Relaxed structures from a DFT study of interstitial S at the ⟨100⟩ edge dislocation in Mo (Im-3m)

They can include metastable forms and reference structures, such as a clean host or a free molecule. Learned potentials proposed many of the starting structures, and made any amorphous part.

The defect in the dipole's cell (Mo588S), relaxed in PBEsol with the first 378 atoms held:
589
Lattice="33.1361 0 0 0.0801 30.9729 2.2131 0 0 8.8525" pbc="T T T"
Mo 2.434 0.115 2.214
Mo 5.752 0.269 2.214
Mo 12.323 0.321 2.215
Mo 9.05 0.395 2.215
Mo 30.522 2.029 2.214
Mo 0.67 2.172 2.214
Mo 3.99 2.324 2.214
Mo 14.122 2.3 2.215
Mo 7.349 2.524 2.214
Mo 10.694 2.629 2.215
Mo 22.416 4.029 2.215
Mo 25.617 4.036 2.215
Mo 19.206 4.133 2.215
Mo 28.83 4.128 2.214
Mo 15.973 4.303 2.215
Mo 32.056 4.253 2.214
Mo 2.166 4.386 2.214
Mo 5.458 4.538 2.214
Mo 12.685 4.525 2.216
Mo 8.857 4.796 2.215
Mo 24.039 6.228 2.215
Mo 20.884 6.273 2.215
Mo 27.196 6.273 2.215
Mo 17.724 6.394 2.215
Mo 30.359 6.372 2.214
Mo 0.39 6.494 2.215
Mo 3.573 6.622 2.215
Mo 11.289 6.626 2.218
Mo 14.548 6.554 2.215
Mo 6.757 6.777 2.215
Mo 19.416 8.543 2.215
Mo 22.511 8.459 2.215
Mo 25.614 8.457 2.215
Mo 28.721 8.528 2.214
Mo 31.82 8.642 2.214
Mo 16.344 8.687 2.215
Mo 1.76 8.773 2.214
Mo 13.34 8.846 2.216
Mo 4.787 8.926 2.214
Mo 7.712 9.121 2.216
Mo 10.466 9.086 2.216
Mo 21.018 10.728 2.215
Mo 24.078 10.677 2.214
Mo 27.144 10.715 2.214
Mo 30.202 10.817 2.214
Mo 17.98 10.856 2.215
Mo 0.104 10.951 2.214
Mo 14.979 11.032 2.215
Mo 3.113 11.105 2.214
Mo 12.019 11.245 2.215
Mo 6.087 11.284 2.215
Mo 9.059 11.44 2.216
Mo 25.606 12.921 2.214
Mo 19.54 13.039 2.215
Mo 28.644 13.005 2.214
Mo 31.664 13.139 2.214
Mo 16.539 13.212 2.215
Mo 1.531 13.295 2.214
Mo 13.554 13.409 2.215
Mo 4.524 13.46 2.214
Mo 7.526 13.598 2.215
Mo 10.556 13.59 2.215
Mo 30.127 15.33 2.214
Mo 33.128 15.487 2.214
Mo 2.993 15.645 2.214
Mo 15.066 15.583 2.214
Mo 6.005 15.781 2.215
Mo 9.036 15.83 2.215
Mo 12.066 15.757 2.214
Mo 1.456 17.835 2.215
Mo 4.477 17.969 2.215
Mo 10.555 18.044 2.214
Mo 7.514 18.054 2.215
Mo 33.016 20.023 2.215
Mo 2.918 20.157 2.215
Mo 12.102 20.246 2.214
Mo 5.977 20.26 2.215
Mo 9.043 20.297 2.214
Mo 1.3 22.333 2.214
Mo 4.4 22.446 2.214
Mo 7.506 22.517 2.214
Mo 10.61 22.515 2.213
Mo 2.761 24.602 2.214
Mo 5.925 24.702 2.214
Mo 9.081 24.747 2.214
Mo 1.064 26.721 2.214
Mo 4.29 26.847 2.214
Mo 7.504 26.938 2.214
Mo 10.705 26.945 2.214
Mo 32.45 28.802 2.214
Mo 2.599 28.945 2.214
Mo 5.874 29.08 2.214
Mo 12.366 29.101 2.214
Mo 9.124 29.161 2.214
Mo 0.778 0.038 4.427
Mo 4.091 0.192 4.427
Mo 13.983 0.196 4.428
Mo 7.407 0.346 4.428
Mo 10.68 0.395 4.428
Mo 28.881 1.958 4.428
Mo 32.161 2.1 4.427
Mo 2.322 2.247 4.427
Mo 15.801 2.174 4.428
Mo 5.661 2.414 4.427
Mo 12.339 2.514 4.428
Mo 9 2.595 4.428
Mo 24.013 4.018 4.428
Mo 20.811 4.069 4.428
Mo 27.222 4.077 4.428
Mo 17.583 4.215 4.428
Mo 30.44 4.188 4.428
Mo 0.538 4.319 4.428
Mo 14.342 4.405 4.428
Mo 3.791 4.456 4.427
Mo 7.144 4.661 4.428
Mo 10.455 4.899 4.429
Mo 22.459 6.238 4.428
Mo 25.615 6.241 4.428
Mo 19.301 6.326 4.428
Mo 28.774 6.317 4.427
Mo 31.938 6.432 4.428
Mo 16.128 6.475 4.428
Mo 1.97 6.557 4.427
Mo 12.932 6.615 4.43
Mo 5.148 6.69 4.428
Mo 8.415 6.878 4.427
Mo 24.06 8.447 4.428
Mo 20.96 8.493 4.428
Mo 27.167 8.486 4.428
Mo 17.872 8.609 4.428
Mo 30.271 8.582 4.427
Mo 0.225 8.705 4.427
Mo 3.281 8.844 4.428
Mo 14.824 8.769 4.429
Mo 11.86 8.926 4.429
Mo 6.259 9.002 4.428
Mo 9.098 9.301 4.43
Mo 22.546 10.692 4.428
Mo 25.611 10.685 4.427
Mo 19.496 10.786 4.428
Mo 28.675 10.76 4.427
Mo 16.474 10.94 4.428
Mo 31.725 10.88 4.427
Mo 1.613 11.026 4.427
Mo 13.495 11.123 4.428
Mo 4.602 11.191 4.428
Mo 7.555 11.398 4.428
Mo 10.557 11.389 4.429
Mo 24.086 12.912 4.427
Mo 21.05 12.973 4.428
Mo 27.127 12.953 4.427
Mo 18.036 13.118 4.428
Mo 30.156 13.068 4.427
Mo 0.031 13.216 4.427
Mo 15.046 13.31 4.428
Mo 3.028 13.378 4.427
Mo 6.022 13.54 4.428
Mo 12.062 13.508 4.428
Mo 9.043 13.622 4.428
Mo 31.628 15.407 4.428
Mo 1.492 15.567 4.427
Mo 4.498 15.715 4.428
Mo 13.567 15.676 4.427
Mo 7.518 15.821 4.428
Mo 10.553 15.811 4.428
Mo 33.089 17.759 4.428
Mo 2.965 17.906 4.428
Mo 5.994 18.022 4.428
Mo 12.071 18.002 4.427
Mo 9.035 18.062 4.428
Mo 1.396 20.094 4.428
Mo 4.446 20.214 4.428
Mo 7.51 20.289 4.427
Mo 10.575 20.283 4.427
Mo 2.85 22.392 4.428
Mo 5.954 22.488 4.427
Mo 9.06 22.527 4.427
Mo 1.182 24.542 4.427
Mo 4.346 24.657 4.427
Mo 7.506 24.734 4.427
Mo 10.661 24.736 4.427
Mo 2.68 26.786 4.427
Mo 5.898 26.898 4.427
Mo 9.107 26.956 4.427
Mo 0.96 28.874 4.427
Mo 4.24 29.016 4.427
Mo 7.503 29.132 4.427
Mo 10.745 29.151 4.428
Mo 32.342 30.936 4.427
Mo 2.434 0.115 6.641
Mo 5.753 0.269 6.64
Mo 12.323 0.321 6.641
Mo 9.05 0.395 6.641
Mo 30.522 2.029 6.641
Mo 0.67 2.172 6.641
Mo 3.99 2.324 6.64
Mo 14.122 2.3 6.641
Mo 7.349 2.524 6.641
Mo 10.694 2.629 6.641
Mo 22.416 4.029 6.641
Mo 25.617 4.036 6.641
Mo 19.206 4.133 6.641
Mo 28.83 4.128 6.641
Mo 15.973 4.303 6.641
Mo 32.056 4.253 6.641
Mo 2.166 4.386 6.641
Mo 5.458 4.538 6.64
Mo 12.685 4.525 6.642
Mo 8.857 4.797 6.641
Mo 24.039 6.228 6.641
Mo 20.884 6.273 6.641
Mo 27.196 6.273 6.641
Mo 17.724 6.394 6.641
Mo 30.359 6.372 6.64
Mo 0.39 6.494 6.641
Mo 3.573 6.622 6.641
Mo 11.289 6.626 6.643
Mo 14.548 6.554 6.642
Mo 6.757 6.777 6.641
Mo 19.416 8.543 6.641
Mo 22.511 8.459 6.641
Mo 25.614 8.457 6.641
Mo 28.721 8.528 6.641
Mo 31.82 8.642 6.64
Mo 16.344 8.687 6.642
Mo 1.76 8.773 6.64
Mo 13.34 8.846 6.643
Mo 4.787 8.926 6.641
Mo 7.712 9.121 6.642
Mo 10.466 9.086 6.643
Mo 21.018 10.728 6.641
Mo 24.078 10.677 6.641
Mo 27.144 10.715 6.64
Mo 30.202 10.817 6.64
Mo 17.98 10.856 6.641
Mo 0.104 10.951 6.64
Mo 14.979 11.032 6.641
Mo 3.113 11.105 6.64
Mo 12.019 11.245 6.641
Mo 6.087 11.284 6.641
Mo 9.059 11.44 6.642
Mo 25.606 12.921 6.64
Mo 19.54 13.039 6.641
Mo 28.644 13.005 6.64
Mo 31.664 13.139 6.64
Mo 16.539 13.212 6.641
Mo 1.531 13.295 6.64
Mo 13.554 13.409 6.641
Mo 4.524 13.46 6.64
Mo 7.526 13.598 6.641
Mo 10.556 13.59 6.641
Mo 30.127 15.33 6.64
Mo 33.128 15.487 6.64
Mo 2.993 15.645 6.641
Mo 15.066 15.583 6.64
Mo 6.005 15.781 6.641
Mo 9.036 15.83 6.641
Mo 12.066 15.757 6.641
Mo 1.456 17.835 6.641
Mo 4.477 17.969 6.641
Mo 10.555 18.044 6.64
Mo 7.514 18.054 6.641
Mo 33.016 20.023 6.641
Mo 2.918 20.157 6.641
Mo 12.102 20.246 6.64
Mo 5.977 20.26 6.641
Mo 9.043 20.297 6.64
Mo 1.3 22.333 6.641
Mo 4.4 22.446 6.641
Mo 7.506 22.517 6.64
Mo 10.61 22.515 6.64
Mo 2.761 24.602 6.641
Mo 5.925 24.702 6.64
Mo 9.081 24.747 6.64
Mo 1.064 26.721 6.64
Mo 4.29 26.847 6.64
Mo 7.504 26.938 6.64
Mo 10.705 26.945 6.64
Mo 32.45 28.802 6.641
Mo 2.599 28.945 6.64
Mo 5.874 29.08 6.64
Mo 12.366 29.101 6.641
Mo 9.124 29.161 6.64
Mo 0.778 0.038 8.854
Mo 4.091 0.192 8.854
Mo 13.983 0.196 8.854
Mo 7.407 0.346 8.854
Mo 10.68 0.395 8.855
Mo 28.881 1.958 8.855
Mo 32.161 2.1 8.854
Mo 2.322 2.247 8.854
Mo 15.801 2.174 8.855
Mo 5.661 2.414 8.854
Mo 12.339 2.514 8.855
Mo 9 2.595 8.855
Mo 24.013 4.018 8.855
Mo 20.811 4.069 8.854
Mo 27.222 4.077 8.854
Mo 17.583 4.215 8.854
Mo 30.44 4.188 8.854
Mo 0.538 4.319 8.854
Mo 14.341 4.405 8.855
Mo 3.791 4.456 8.854
Mo 7.144 4.661 8.855
Mo 10.456 4.897 8.856
Mo 22.459 6.238 8.855
Mo 25.615 6.241 8.855
Mo 19.301 6.326 8.855
Mo 28.774 6.317 8.854
Mo 31.938 6.432 8.855
Mo 16.128 6.475 8.855
Mo 1.97 6.557 8.854
Mo 12.932 6.615 8.857
Mo 5.148 6.69 8.855
Mo 8.415 6.878 8.854
Mo 24.06 8.447 8.855
Mo 20.96 8.493 8.855
Mo 27.167 8.486 8.854
Mo 17.872 8.609 8.855
Mo 30.271 8.582 8.854
Mo 0.225 8.705 8.854
Mo 3.281 8.844 8.854
Mo 14.824 8.769 8.856
Mo 11.86 8.926 8.856
Mo 6.259 9.002 8.855
Mo 9.098 9.301 8.856
Mo 22.546 10.692 8.854
Mo 25.611 10.685 8.854
Mo 19.496 10.786 8.855
Mo 28.675 10.76 8.854
Mo 16.474 10.94 8.855
Mo 31.725 10.88 8.854
Mo 1.613 11.026 8.854
Mo 13.495 11.123 8.855
Mo 4.602 11.192 8.854
Mo 7.555 11.398 8.854
Mo 10.557 11.389 8.855
Mo 24.086 12.912 8.854
Mo 21.05 12.973 8.854
Mo 27.127 12.953 8.854
Mo 18.036 13.118 8.855
Mo 30.156 13.068 8.854
Mo 0.031 13.216 8.854
Mo 15.046 13.31 8.855
Mo 3.028 13.378 8.854
Mo 6.022 13.54 8.855
Mo 12.062 13.508 8.855
Mo 9.043 13.622 8.855
Mo 31.628 15.407 8.854
Mo 1.492 15.567 8.854
Mo 4.498 15.715 8.855
Mo 13.567 15.676 8.854
Mo 7.518 15.821 8.855
Mo 10.553 15.811 8.854
Mo 33.089 17.759 8.855
Mo 2.965 17.906 8.854
Mo 5.994 18.022 8.855
Mo 12.071 18.002 8.854
Mo 9.035 18.062 8.854
Mo 1.396 20.094 8.855
Mo 4.446 20.214 8.854
Mo 7.51 20.289 8.854
Mo 10.575 20.283 8.854
Mo 2.85 22.392 8.854
Mo 5.954 22.488 8.854
Mo 9.06 22.527 8.854
Mo 1.182 24.542 8.854
Mo 4.346 24.657 8.854
Mo 7.506 24.734 8.854
Mo 10.661 24.736 8.853
Mo 2.68 26.786 8.854
Mo 5.898 26.898 8.854
Mo 9.107 26.956 8.854
Mo 0.96 28.874 8.854
Mo 4.24 29.016 8.854
Mo 7.503 29.132 8.854
Mo 10.745 29.151 8.854
Mo 32.342 30.936 8.854
Mo 21.949 24.46 1.791
Mo 15.676 0.065 2.212
Mo 23.995 1.815 2.211
Mo 20.753 1.872 2.209
Mo 27.246 1.899 2.215
Mo 17.472 2.064 2.212
Mo 22.567 12.929 2.215
Mo 24.086 15.145 2.218
Mo 21.057 15.213 2.217
Mo 27.114 15.196 2.217
Mo 18.053 15.383 2.215
Mo 22.566 17.385 2.223
Mo 25.592 17.385 2.224
Mo 19.562 17.546 2.216
Mo 28.593 17.515 2.22
Mo 31.588 17.677 2.216
Mo 16.576 17.756 2.214
Mo 13.577 17.933 2.214
Mo 24.053 19.553 2.24
Mo 21.084 19.71 2.231
Mo 27.027 19.7 2.224
Mo 18.128 19.933 2.213
Mo 30.006 19.866 2.22
Mo 15.133 20.115 2.212
Mo 22.61 21.888 2.199
Mo 25.405 21.856 2.232
Mo 28.341 22.044 2.224
Mo 19.753 22.122 2.204
Mo 31.366 22.196 2.218
Mo 16.761 22.282 2.206
Mo 13.697 22.431 2.211
Mo 26.416 24.2 2.228
Mo 29.573 24.348 2.216
Mo 18.559 24.42 2.198
Mo 32.737 24.478 2.214
Mo 15.39 24.578 2.206
Mo 12.233 24.702 2.213
Mo 24.407 26.218 2.207
Mo 27.709 26.444 2.217
Mo 20.398 26.461 2.162
Mo 30.971 26.588 2.216
Mo 17.138 26.671 2.205
Mo 13.909 26.842 2.21
Mo 22.438 28.333 2.19
Mo 25.8 28.47 2.21
Mo 18.982 28.678 2.197
Mo 29.15 28.66 2.214
Mo 15.644 28.913 2.211
Mo 20.795 30.65 2.199
Mo 24.07 30.583 2.207
Mo 27.379 30.715 2.212
Mo 17.442 30.912 2.209
Mo 30.693 30.863 2.214
S 22.585 23.745 3.979
Mo 22.374 1.823 4.422
Mo 25.616 1.845 4.426
Mo 19.116 1.961 4.423
Mo 22.569 15.162 4.431
Mo 25.603 15.156 4.431
Mo 19.551 15.287 4.43
Mo 28.622 15.26 4.429
Mo 16.558 15.481 4.428
Mo 21.056 17.444 4.434
Mo 24.081 17.352 4.438
Mo 27.099 17.439 4.435
Mo 18.063 17.645 4.427
Mo 30.092 17.596 4.43
Mo 15.079 17.852 4.426
Mo 22.563 19.562 4.443
Mo 25.556 19.59 4.444
Mo 19.588 19.779 4.439
Mo 28.517 19.781 4.435
Mo 31.509 19.945 4.43
Mo 16.63 20.027 4.424
Mo 13.617 20.187 4.426
Mo 26.859 21.968 4.441
Mo 29.846 22.126 4.433
Mo 18.278 22.195 4.418
Mo 32.899 22.265 4.429
Mo 15.241 22.364 4.421
Mo 12.158 22.481 4.426
Mo 20.151 24.344 4.406
Mo 28.037 24.278 4.438
Mo 31.172 24.414 4.431
Mo 16.98 24.499 4.413
Mo 13.814 24.648 4.423
Mo 22.683 26.13 4.365
Mo 26.067 26.363 4.434
Mo 29.356 26.523 4.43
Mo 18.761 26.574 4.41
Mo 32.592 26.655 4.428
Mo 15.527 26.76 4.421
Mo 12.306 26.906 4.426
Mo 24.13 28.398 4.415
Mo 20.772 28.463 4.399
Mo 27.492 28.58 4.428
Mo 30.812 28.732 4.429
Mo 17.311 28.8 4.419
Mo 14.004 29.014 4.426
Mo 22.44 30.574 4.415
Mo 25.721 30.638 4.424
Mo 19.135 30.778 4.418
Mo 29.039 30.79 4.428
Mo 23.988 21.715 4.459
Mo 21.166 21.877 4.493
Mo 24.935 24.112 4.499
Mo 15.673 0.066 6.638
Mo 23.995 1.815 6.638
Mo 20.754 1.872 6.635
Mo 27.247 1.9 6.64
Mo 17.471 2.063 6.638
Mo 22.566 12.928 6.642
Mo 24.086 15.144 6.647
Mo 21.057 15.213 6.646
Mo 27.114 15.197 6.644
Mo 18.053 15.382 6.644
Mo 19.558 17.541 6.648
Mo 28.594 17.515 6.646
Mo 31.588 17.678 6.643
Mo 16.574 17.754 6.641
Mo 13.577 17.933 6.64
Mo 18.122 19.926 6.645
Mo 30.007 19.866 6.645
Mo 15.131 20.114 6.638
Mo 31.367 22.196 6.645
Mo 16.758 22.282 6.633
Mo 13.697 22.43 6.638
Mo 29.575 24.347 6.649
Mo 18.548 24.416 6.609
Mo 32.739 24.478 6.643
Mo 15.388 24.579 6.633
Mo 12.233 24.702 6.638
Mo 24.328 26.199 6.619
Mo 20.425 26.447 6.599
Mo 27.706 26.446 6.646
Mo 30.972 26.589 6.643
Mo 17.135 26.669 6.625
Mo 13.908 26.842 6.637
Mo 22.432 28.335 6.61
Mo 25.789 28.466 6.637
Mo 18.996 28.673 6.624
Mo 29.15 28.661 6.643
Mo 15.646 28.912 6.634
Mo 20.797 30.649 6.63
Mo 24.071 30.585 6.632
Mo 27.376 30.714 6.642
Mo 17.443 30.911 6.634
Mo 30.693 30.864 6.641
Mo 22.564 17.38 6.652
Mo 25.592 17.383 6.65
Mo 24.059 19.539 6.654
Mo 21.08 19.686 6.655
Mo 27.029 19.698 6.653
Mo 22.628 21.831 6.718
Mo 25.409 21.855 6.667
Mo 28.344 22.043 6.652
Mo 19.743 22.106 6.658
Mo 26.425 24.197 6.656
Mo 21.828 24.316 6.728
Mo 22.374 1.823 8.848
Mo 19.116 1.96 8.848
Mo 18.258 22.197 8.845
Mo 15.228 22.361 8.849
Mo 20.133 24.368 8.783
Mo 16.96 24.498 8.846
Mo 13.808 24.649 8.849
Mo 22.67 26.099 8.789
Mo 26.022 26.33 8.847
Mo 18.742 26.58 8.824
Mo 15.526 26.763 8.847
Mo 24.144 28.403 8.841
Mo 20.784 28.457 8.83
Mo 17.303 28.805 8.843
Mo 22.439 30.575 8.84
Mo 25.72 30.636 8.85
Mo 19.135 30.777 8.843
Mo 25.616 1.846 8.851
Mo 22.57 15.163 8.859
Mo 25.603 15.156 8.858
Mo 19.554 15.289 8.857
Mo 28.622 15.259 8.856
Mo 16.559 15.482 8.854
Mo 24.076 17.362 8.865
Mo 27.095 17.44 8.86
Mo 21.057 17.459 8.863
Mo 30.09 17.596 8.857
Mo 18.07 17.653 8.857
Mo 15.08 17.853 8.853
Mo 22.559 19.597 8.874
Mo 25.553 19.593 8.871
Mo 19.61 19.827 8.86
Mo 28.515 19.782 8.862
Mo 31.508 19.944 8.857
Mo 16.633 20.026 8.854
Mo 13.619 20.187 8.852
Mo 24.011 21.724 8.886
Mo 21.209 22.019 8.858
Mo 26.867 21.978 8.866
Mo 29.848 22.125 8.859
Mo 32.899 22.266 8.855
Mo 12.153 22.481 8.852
Mo 24.751 24.131 8.861
Mo 28.004 24.283 8.864
Mo 31.166 24.414 8.857
Mo 29.35 26.522 8.856
Mo 32.59 26.655 8.854
Mo 12.305 26.907 8.852
Mo 27.484 28.571 8.854
Mo 30.809 28.731 8.855
Mo 14.001 29.015 8.852
Mo 29.036 30.789 8.853
